Cu (Fm-3m, #225), open [11-2] step on the (111) surface, unreconstructed monatomic step, vicinal (354) surface, terrace width 10.1 Å, Cu atom with coordination number 8 (cutoff 3.03 Å) by GGA-PBEsol → outward displacement from the bulk site (normal to the vicinal surface) -0.08 Å, mean change in its bond lengths from the bulk -1.2 %, centre of its occupied d states (relative to the Fermi level) -2.51 eV
AlNi (Pm-3m, #221), [011]-oriented step edge on the aluminum-terminated (100) face, unreconstructed, one layer high, from the vicinal (2 -1 1) surface with terraces 4.0 Å wide, third lowest-energy edge termination in PBEsol at midway chemical potentials, whose least coordinated atom is Al with 4 neighbours, with 1 more Al atom per period than the crystal and its terraces would have, for the Ni atom with 13 neighbours within 2.98 Å by GGA-PBEsol → outward displacement from the bulk site (normal to the vicinal surface) 0.01 Å, mean change in its bond lengths from the bulk -0.3 %, centre of its occupied d states (relative to the Fermi level) -2.39 eV
Ir (Fm-3m, #225), open [11-2] step on the (111) surface, average over 9-fold coordinated Ir atoms (neighbors within 3.25 Å) on the stepped (465) surface with 13.6 Å wide terraces and unreconstructed single-layer steps by GGA-PBEsol → outward displacement from the bulk site (normal to the vicinal surface) -0.06 Å, mean change in its bond lengths from the bulk -0.8 %, centre of its occupied d states (relative to the Fermi level) -3.19 eV
WSi2, step edge parallel to [1-10] between (110) terraces, C11b structure, unreconstructed, one layer high, from the vicinal (1 1 -1) surface with terraces 7.8 Å wide, third lowest-energy edge termination in PBEsol at midway chemical potentials, whose least coordinated atom is W with 5 neighbours, with 1 fewer Si atom per period than the crystal and its terraces would have, for the W atom with 9 neighbours within 3.13 Å by GGA-PBEsol → outward displacement from the bulk site (normal to the vicinal surface) -0.04 Å, mean change in its bond lengths from the bulk -0.1 %, centre of its occupied d states (relative to the Fermi level) -2.67 eV
AlRu (Pm-3m, #221), [011]-oriented step edge on the aluminum-terminated (100) face, unreconstructed, one layer high, from the vicinal (2 -1 1) surface with terraces 4.2 Å wide, second lowest-energy edge termination in PBEsol at midway chemical potentials, whose least coordinated atom is Al with 4 neighbours, with 1 more Al atom per period than the crystal and its terraces would have, for the Al atom with 4 neighbours within 3.09 Å by GGA-PBEsol → outward displacement from the bulk site (normal to the vicinal surface) -0.22 Å, mean change in its bond lengths from the bulk -4.6 %
CoSi2 (1 0 0) (Fm-3m, #225), fluorite-type structure, 15.9 Å slab, relaxed in the 1×1 cell, cut between atomic planes 1.33 Å apart, with Co outermost on one side and Si on the other, on the side cut with Co outermost, for the outermost Co atom by r²SCAN (remark: r2SCAN probably overstates the clean faces' magnetism) → outward displacement from the bulk site -0.09 Å, lateral displacement from the bulk site 0.00 Å, Bader charge -0.74 e, shortest Co-Si distance 2.249 Å, atomic magnetic moment 0.49 μB
Mo (Im-3m), step along [01-1] (that of faces tilted towards (111)) on the (211) surface, unreconstructed, one layer high, from the vicinal (855) surface with terraces 11.7 Å wide, mean over the Mo atoms with 8 neighbours within 3.25 Å by GGA-PBEsol → outward displacement from the bulk site (normal to the vicinal surface) -0.18 Å, mean change in its bond lengths from the bulk -3.1 %, centre of its occupied d states (relative to the Fermi level) -2.22 eV
TiSi2 (1 1 1) (Fddd, #70), C54 structure, b < a < c setting, 18.6 Å thick slab, relaxed (1×1) surface cell, cleaved at an interlayer spacing of 0.28 Å, both surfaces Si-terminated, Ti atom 0.95 Å below the topmost atom by r²SCAN → outward displacement from the bulk site -0.01 Å, lateral displacement from the bulk site 0.07 Å, Bader charge 1.22 e, shortest Ti-Si distance 2.489 Å
TiN (2 1 0) (Fm-3m, #225), 16.1 Å thick slab, relaxed (1×1) surface cell, cleaved between planes 0.95 Å apart, both surfaces terminated by Ti and N, topmost N atom by r²SCAN (remark: r2SCAN probably overstates the clean faces' magnetism) → outward displacement from the bulk site 0.01 Å, lateral displacement from the bulk site 0.09 Å, Bader charge -1.68 e, shortest N-Ti distance 2.01 Å
Ni (Fm-3m, #225), kink in a step parallel to the [011] direction on the (100) facet, stepped and kinked (11 -2 1) surface, not reconstructed, inter-kink distance = 7.3 Å, terrace width = 9.0 Å, at the Ni site coordinated by 9 atoms within 2.94 Å by GGA-PBEsol → outward displacement from the bulk site (normal to the vicinal surface) 0.02 Å, mean change in its bond lengths from the bulk -0.3 %, centre of its occupied d states (relative to the Fermi level) -1.79 eV, atomic magnetic moment 0.7 μB
MoSi2 (1 1 1) (I4/mmm, #139), C11b-type, slab thickness 16.3 Å, 1×1 surface cell, atoms relaxed, interplanar spacing at the cut 0.37 Å, Si termination on both faces, Mo site at depth 1.64 Å from the outermost atom by r²SCAN → outward displacement from the bulk site -0.11 Å, lateral displacement from the bulk site 0.03 Å, Bader charge 0.14 e, shortest Mo-Si distance 2.495 Å
TiSrO3 (1 0 0) (Pm-3m, #221), cubic perovskite structure, 15.6 Å slab, relaxed in the 1×1 cell, cut between atomic planes 1.95 Å apart, with Sr and O outermost on one side and Ti and O on the other, on the side cut with Ti and O outermost, for the Sr atom 1.82 Å below the outermost atom by r²SCAN (remark: in r2SCAN the structure is unstable, or nearly so, even before it's strained; may depend on the slab's thickness) → outward displacement from the bulk site 0.11 Å, lateral displacement from the bulk site 0.04 Å, Bader charge 1.62 e, shortest Sr-O distance 2.62 Å
Ta (Im-3m), step along [001] on the (110) surface, unreconstructed, one layer high, from the vicinal (310) surface with terraces 4.6 Å wide, for the Ta atom with 11 neighbours within 3.41 Å by GGA-PBEsol → outward displacement from the bulk site (normal to the vicinal surface) 0.02 Å, mean change in its bond lengths from the bulk -0.6 %, centre of its occupied d states (relative to the Fermi level) -1.69 eV
W (Im-3m), kink in the step along [001] on the (110) surface, unreconstructed, from the vicinal (10 5 -1) surface with kinks 7.9 Å apart and terraces 6.7 Å wide, mean over the W atoms with 10 neighbours within 3.28 Å by GGA-PBEsol → outward displacement from the bulk site (normal to the vicinal surface) -0.06 Å, mean change in its bond lengths from the bulk -1.6 %, centre of its occupied d states (relative to the Fermi level) -2.56 eV
Be (0001) (P63/mmc, #194), slab thickness 17.8 Å, relaxed 1×1 surface cell, interlayer spacing at the cut 1.78 Å, Be at a depth of 1.84 Å from the outermost atom by r²SCAN → outward displacement from the bulk site 0.05 Å, lateral displacement from the bulk site 0.00 Å, shortest Be-Be distance 2.234 Å
Ga2O3 (-1 1 1) (C2/m, #12), β-gallia-type structure, axes b < c < a, β = 104°, 16.1 Å slab, relaxed in the 1×1 cell, cut between atomic planes 0.30 Å apart, with O outermost on both sides, for the outermost O atom by r²SCAN → outward displacement from the bulk site 0.02 Å, lateral displacement from the bulk site 0.14 Å, Bader charge -1.20 e, shortest O-Ga distance 1.736 Å
Ru (P63/mmc, #194), [-12-10] step (for a miscut toward (0001)) on the (10-11) surface, single-height step modelled by the stepped (30-34) surface without reconstruction, terraces 15.6 Å across ending in two closely spaced planes, edge termination most favoured by PBEsol, whose most undercoordinated atom is 7-coordinate Ru, for the 7-coordinate Ru atom counting neighbours out to 3.15 Å by GGA-PBEsol → outward displacement from the bulk site (normal to the vicinal surface) -0.15 Å, mean change in its bond lengths from the bulk -2.9 %, centre of its occupied d states (relative to the Fermi level) -2.63 eV
NiSi2, densely packed, square-faceted A step on the (111) facet, CaF2-type, unreconstructed vicinal (112), 8.8 Å wide terraces terminated by a complete Si-Ni-Si trilayer, monolayer-high step, lowest-energy edge (PBEsol, midpoint of the chemical potential range), stoichiometric, least coordinated atom Si (CN = 5), at the Si site with CN = 8 within 2.80 Å by GGA-PBEsol → outward displacement from the bulk site (normal to the vicinal surface) 0.17 Å, mean change in its bond lengths from the bulk 1.5 %
MgO (Fm-3m), (110) surface, 16.3 Å slab, relaxed in the 1×1 cell, cut between atomic planes 1.48 Å apart, with Mg and O outermost on both sides, for the outermost O atom by r²SCAN → outward displacement from the bulk site -0.04 Å, lateral displacement from the bulk site 0.00 Å, Bader charge -1.64 e, shortest O-Mg distance 2.015 Å
SiC (1 1 0) (F-43m, #216), 18.5 Å thick slab, relaxed (1×1) surface cell, cleaved between planes 1.54 Å apart, both surfaces terminated by Si and C, C atom 1.51 Å below the topmost atom by r²SCAN → outward displacement from the bulk site 0.02 Å, lateral displacement from the bulk site 0.03 Å, Bader charge -2.74 e, shortest C-Si distance 1.843 Å